[r²SCAN+rVV10//rev-vdW-DF2] bond scission step Si(CH₃)(OC(CH₃)(CHC(CH₃)(O)))(a) → SiOC(CH₃)(CHC(CH₃)(O))(a) + CH₃(a) on the Ru(0001) facet (remark: the same calculation in rev-vdW-DF2 missed its lab check): barrier height from the adsorbed reactant to the transition state = 1.44 eV
[optB88-vdW//rev-vdW-DF2] CNH* dissociation to CN* + H* at the (111) surface of iridium (remark: the same calculation in rev-vdW-DF2 missed its lab check): barrier height from the adsorbed reactant to the transition state = 1.38 eV
[optB88-vdW//rev-vdW-DF2] SiH₃Cl* → SiH₂Cl* + H* on the Si-terminated tetragonal WSi₂(112) surface (remark: the same calculation in rev-vdW-DF2 missed its lab check; the saddle is mainly another motion than the bond's breaking): barrier height from the adsorbed reactant to the transition state = 0.38 eV, TS energy vs. gas-phase reactant = -0.01 eV
[optB88-vdW//rev-vdW-DF2] splitting of chemisorbed C₂H₄ into adsorbed CH₂CH and a hydrogen adatom on Al-terminated Al₃Ti(110) (remark: the same calculation in rev-vdW-DF2 missed its lab check): barrier height from the adsorbed reactant to the transition state = 0.88 eV, TS energy vs. gas-phase reactant = 0.38 eV
[r²SCAN+rVV10//rev-vdW-DF2] Ir(CO)₂* → Ir(CO)* + CO* on Al/Ir-terminated IrAl(110) (remark: the same calculation in rev-vdW-DF2 missed its lab check; an earlier saddle may be higher): barrier height from the adsorbed reactant to the transition state = 0.54 eV
[RPBE//rev-vdW-DF2] dissociation of adsorbed C₂H₄ into 2 adsorbed CH₂ on Ni(111): barrier height from the adsorbed reactant to the transition state = 1.09 eV, TS energy vs. gas-phase reactant = 0.85 eV
[optB88-vdW//rev-vdW-DF2] transfer of one N(CH₃)₂ ligand from adsorbed Al(N(CH₃)₂)2I to the Al/Sc-terminated Al₃Sc(111) surface to leave adsorbed Al(N(CH₃)₂)I (remark: the same calculation in rev-vdW-DF2 missed its lab check): barrier height from the adsorbed reactant to the transition state = 0.70 eV, TS energy vs. gas-phase reactant = -1.60 eV
[optB88-vdW//rev-vdW-DF2] surface reaction Rh(cyclo[C(CHCH₃)CHCHCHCH])(chd)(ads) → Rh(chd)(ads) + cyclo[C(CHCH₃)CHCHCHCH](ads) on Rh(211), chd: 1,3-cyclohexadiene (remark: the same calculation in rev-vdW-DF2 missed its lab check): barrier height from the adsorbed reactant to the transition state = 0.43 eV
[RPBE//rev-vdW-DF2] splitting of chemisorbed SiCl₃I into adsorbed SiCl₃ and an iodine adatom on Si-terminated NbSi₂(101̄2) (remark: the reactant is unbound in this method, so this means little): barrier height from the adsorbed reactant to the transition state = 0.33 eV
[rev-vdW-DF2] CH₃NCCH₂(a) → CH₃N(a) + CH₂C(a) on the (110) face of CsCl-prototype RuSi terminated by both Ru and Si (remark: this method missed its lab check): barrier height from the adsorbed reactant to the transition state = 0.94 eV, TS energy vs. gas-phase reactant = -0.92 eV
[optB88-vdW//rev-vdW-DF2] dissociation of adsorbed I2 into 2 I adatoms on the Si-terminated CoSi₂(111) surface (remark: the same calculation in rev-vdW-DF2 missed its lab check; the path may rise further; only an estimate, as no saddle converged): barrier height from the adsorbed reactant to the transition state = 0.00 eV, TS energy vs. gas-phase reactant = -1.12 eV
[r²SCAN+rVV10//rev-vdW-DF2] splitting of chemisorbed HCO into adsorbed CH and an oxygen adatom on Si-terminated NiSi₂(111) (remark: the same calculation in rev-vdW-DF2 missed its lab check): barrier height from the adsorbed reactant to the transition state = 1.43 eV
[optB88-vdW//rev-vdW-DF2] splitting of chemisorbed CH₂CHCCH into adsorbed CH₂CHCC and a hydrogen adatom on Al-terminated Al₃Ta(110) (remark: the same calculation in rev-vdW-DF2 missed its lab check): barrier height from the adsorbed reactant to the transition state = 1.24 eV, TS energy vs. gas-phase reactant = -0.87 eV
[optB88-vdW//rev-vdW-DF2] reaction MoO(PhEt)* → Mo(PhEt)* + O* on Mo(110), PhEt: ethylbenzene (remark: the same calculation in rev-vdW-DF2 missed its lab check; the saddle has no imaginary mode on a rigid slab): barrier height from the adsorbed reactant to the transition state = 0.75 eV
[optB88-vdW//rev-vdW-DF2] reaction Cu(cyclo[CCH2CH2CHCHCH2CH2CH])* → Cu* + cyclo[CCH2CH2CHCHCH2CH2CH]* on Al-terminated θ-CuAl2(001) (remark: the same calculation in rev-vdW-DF2 missed its lab check; the surface itself rearranges; the saddle has no imaginary mode on a rigid slab): barrier height from the adsorbed reactant to the transition state = 0.28 eV
[RPBE//rev-vdW-DF2] Si₃H₈* → SiH₃SiH₂* + SiH₃* on Co/Si-terminated CoSi(100) (remark: an adsorbate has partly split; it probably has a faster way to split): barrier height from the adsorbed reactant to the transition state = 0.44 eV